Calculated properties

gas-phase ion-pair formation e⁻ + HfCl2(NMe2)2 → HfCl2(NMe2)⁺ + NMe2⁻ + e⁻ by ωB97M-V//ωB97X-D3(BJ) (remark: not checked against measurements) -> reaction threshold energy from thermochemistry at 0 K 10.49 eV
an adlayer of atomic H on Si-terminated HfSi(210) (axes b < c < a), 1.07 nm² cell by harmonic free energies on optB88-vdW//rev-vdW-DF2 (remark: not checked against measurements; rough, and ignores reactions) -> thermodynamic equilibrium coverage (T = 200 °C, p = 10 Pa H₂) 0.0 per nm², thermodynamic equilibrium coverage (T = 300 °C, p = 10 Pa H₂) 0.0 per nm², thermodynamic equilibrium coverage (T = 400 °C, p = 10 Pa H₂) 0.0 per nm²
diamond-cubic Ge, H at an interstitial site paired with H at an interstitial site (Hᵢ–Hᵢ), at the measured lattice, charge 0, atom: Ge with 4 Ge at 2.44 to 2.45 Å, 4.8 Å from the defect by r2SCAN ΔSCF (remark: such values missed their lab check; one k-point can split like atoms by about 0.3 eV) -> Ge 2p binding energy shift with respect to the pristine bulk -0.03 eV, Ge 2p BE shift due to initial-state effects, relative to the perfect lattice -0.02 eV, screening contribution to the Ge 2p binding-energy shift with respect to the pristine crystal -0.01 eV
wurtzite GaN, Mo-for-Ga substitution (MoGa), most favourable atomic arrangement for each defect charge by r2SCAN (remark: not checked against measurements) -> V_rel (q = +3, EF = VBM) 8.6 Å3, Ω_rel for q = +3 with EF at the conduction-band minimum 25.7 Å3, dE_f/dε_∥ ((001) biaxial strain, tension positive, charge state +3, EF = E_VBM) -273 meV/%, dE^f/dε under [100] uniaxial tension, charge state +3, EF = EV -92 meV/%
the reaction CH3CH* → CH3* + CH* on Mo(111) by rev-vdW-DF2 (remark: this method missed its lab check) -> activation energy (Ea) relative to the adsorbed reactant state 0.75 eV
CH₃CCHC adsorbed on CoSi(100) exposing both Co and Si atoms by rev-vdW-DF2 -> minimum adsorbate–surface C–Co distance 1.93 angstrom, minimum adsorbate–surface C–Si distance 1.90 angstrom, longest C-C bond length in the adsorbate 1.50 angstrom, length of the C–H bond in the adsorbed state 1.10 angstrom
sinoite (Si₂ON₂), K at an interstitial site (Kᵢ) by DD-RSH-CAM -> nearest-neighbour distance dNN of K (neighbour: O), charge +1 2.42 angstrom
isolated Cs⁰–Au⁰ atom pair, collision: head-on, energy: CM frame, electronic state: lowest found by scalar-relativistic CCSD(T) (remark: not checked against measurements; less sure, as one determinant describes the pair poorly) -> distance of closest approach at 1000 eV 0.781 angstrom
Si₀.₅Ge₀.₅(100)-(2×1) with the dangling bond of every dimer atom saturated by one H, Sn atom (in C6H18N3Sn; bonded to 3 N, and to Ge of the surface) of reacted Sn(NMe2)4 (split into C6H18N3Sn (on Ge) and C2H6N (on Si)), coverage 0.82 × 10¹⁴ cm⁻² by HSE06 ΔSCF on r2SCAN+rVV10 geometries (remark: its lab check passed, but had no case like this; one random arrangement of the alloy; its calibration, in a metal, may not carry over; other products may be lower) -> Sn 3d5/2 BE (vs. E_vac of the adsorbate-free surface, one-point calibration to experiment) 490.39 eV
the gas-phase reaction MoBr3 → MoBr2 + Br by a collision-limit estimate on ωB97M-V//PBE0-D3(BJ) (remark: not checked against measurements) -> upper bound on log10(k∞/s⁻¹) at 200 °C -16.9, upper bound on log10(k∞/s⁻¹) at 300 °C -11.0, upper bound on log10(k∞/s⁻¹) at 400 °C -6.8
amorphous Si3N4 with 4.3 NH2 and 4.3 NH per nm², carrying the product of Ru(tmm)(CO)3 → Ru(tmm)(CO)2* + CO, H2 adsorbed, 1.16 nm² of surface per supercell by transition-state theory on ωB97M-V//r2SCAN+rVV10 (remark: not checked against measurements; one patch of a glass that a learned potential made; the slab has a lower form) -> log10(k_des/s⁻¹) for molecular desorption at 150 °C 12.8, log10(k_des/s⁻¹) for molecular desorption at 250 °C 12.9, log10(k_des/s⁻¹) for molecular desorption at 350 °C 12.9, log10(k_des/s⁻¹) for molecular desorption at 450 °C 12.9
H₂O* → OH* + H* on the Si-terminated NbSi₂(101̄2) surface by rev-vdW-DF2 (remark: a lower path, on which other bonds change too, may exist) -> r(O···H) of the scissile bond in the transition structure 1.24 angstrom, modulus of the imaginary harmonic frequency of the transition structure on a rigid slab 1217 1/cm, net QTAIM charge on the adsorbate in the transition state -0.43 e, ZPVE correction to the forward barrier height -0.18 eV
Sr-substituted wurtzite Zn₀.₆₇Mg₀.₃₃O (8.33% cation-site substitution), fully relaxed Zn₂₈Mg₁₆Sr₄O₄₈ supercell, one special quasi-random structure by PBEsol (remark: not checked against measurements) -> kt² 14.5 %
Cu native-oxide surrogate, Cu₂O(100) with 5.6 bridging OH per square nanometer, trimethoxy(propyl)silane adsorbed, 1.43 nm² of surface per supercell by transition-state theory on optB88-vdW//r2SCAN+rVV10 (remark: not checked against measurements) -> Arrhenius Ea for molecular desorption at 250 °C 1.08 eV, log10(k_des/s⁻¹) for molecular desorption at 150 °C 6.6, log10(k_des/s⁻¹) for molecular desorption at 250 °C 9.1, log10(k_des/s⁻¹) for molecular desorption at 350 °C 10.7, log10(k_des/s⁻¹) for molecular desorption at 450 °C 11.9
the gas-phase dissociative ionization e⁻ + ZrCl2(NMe2)2 → ZrCl2(NMe2)⁺ + NMe2 + 2 e⁻ by ωB97M-V//ωB97X-D3(BJ) (remark: not checked against measurements) -> reaction threshold energy from thermochemistry at 0 K 10.60 eV
amorphous HfO2 with 6.7 OH per nm², reaction O-H* + HfCpCl3 → O-Hf(C5H5)Cl2* + HCl (HfCpCl3 = trichloro(cyclopentadienyl)hafnium) at a full inhibitor layer of bis(dimethylamino)dimethylsilane (bound by SiMe2(NMe2)2 + H* → SiC4H12N* + C2H7N; 1.7 per nm²), less one molecule per cell,, 1.19 nm² cell by rev-vdW-DF2//r2SCAN+rVV10 (remark: not checked against measurements; one patch of a glass that a learned potential made; the separated products may be too high) -> reaction energy between isolated reactants and isolated products -0.50 eV
alpha-quartz SiO2 in P3221, C on Si's site, charge +1, spin 1/2, about C1 symmetry, nucleus: O with 2 Si at 1.60 to 1.62 Å, 2.58 Å from the atom with the most spin by HSE06 -> Np↑ − Np↓ in the atom's PAW sphere 0.044 electrons
ScF₃(100) at its fivefold site, reaction ScBr* + F* + HBr(g) → ScBr2* + HF(g) at a top Sc atom (originally bonded to 5 F), periodic surface cell, 1.62 nm² in area by r2SCAN+rVV10 (remark: not checked against measurements; a state may be metastable) -> reaction energy ΔE for taking up the ligand 0.02 eV
polar orthorhombic (Pca21) ZrO2 with Ti on 6.25% of the cation sites, (001) film at +1% biaxial strain, one quasi-random Zr30Ti2O64 cell by PBEsol (remark: not checked against measurements) -> unit-cell parameter a 5.301 angstrom, cell parameter b 5.080 angstrom, unit-cell dimension along the c axis 5.031 angstrom
gaseous ZrCl3(acac), name: (acetylacetonato)trichlorozirconium by ωB97M-V//ωB97X-D3(BJ) -> C 2p contribution to the hole orbital after ionisation without geometry relaxation 61 %, O 2p contribution to the hole orbital after ionisation without geometry relaxation 29 %, Cl 3p contribution to the hole orbital after ionisation without geometry relaxation 4 %, RMS radius of the orbital vacated by vertical ionization 1.9 angstrom
cobalt cluster (n = 6) on a monolayer MoSe₂ support, most favorable stacked or standing-up configuration by r2SCAN+rVV10 -> smallest Co-Co separation within the cluster 2.32 angstrom, d_min(Se_surf) 2.25 angstrom, cluster net charge from Bader analysis 0.86 e, sum of the Hirshfeld spin moments of the cluster atoms 11.9 μ_B, adhesion energy of the cluster to the support, without cluster relaxation energy (positive = attractive) 3.86 eV
RuI(CO)₄⁻ + I dissociation channel of gas-phase RuI₂(CO)₄⁻ (a loose complex of fragments) by ωB97M-V//ωB97X-D3(BJ) (remark: not checked against measurements) -> dissociation energy (T = 0 K) 1.19 eV
diamond cubic Si in Fd-3m, Au on Si's site next to N on Si's site, charge 0, spin 1, about C3v symmetry, nucleus: N with 3 Si at 1.85 Å, part of the defect, 2.97 Å from the atom with the most spin by HSE06 (remark: the ground state is unsure) -> isotropic ¹⁴N hfcc 0.03 MHz, axial part b of the ¹⁴N hyperfine interaction (A∥ = a_iso + 2b) -0.17 MHz, ¹⁴N NQCC -3.08 MHz, quadrupolar asymmetry parameter ηQ 0.00, N↑ − N↓ in the atom's Voronoi cell 0.013 electrons, Np↑ − Np↓ in the atom's PAW sphere 0.005 electrons
interstitial H in amorphous In-Zn-O with an In/Zn atomic ratio of 2/1, averaged over samples by HSE06 + transition-state theory with r2SCAN prefactors (remark: a learned potential made the glass; the activation energy is too high, to judge by measurements) -> log10 D_eff [cm²/s] (T = 100 °C, EF = CBM, trapping at q = -1) -18.8, log10 D_eff [cm²/s] (T = 200 °C, EF = CBM, trapping at q = -1) -15.1, log10 D_eff [cm²/s] (T = 300 °C, EF = CBM, trapping at q = -1) -12.7, log10 D_eff [cm²/s] (T = 400 °C, EF = CBM, trapping at q = -1) -11.0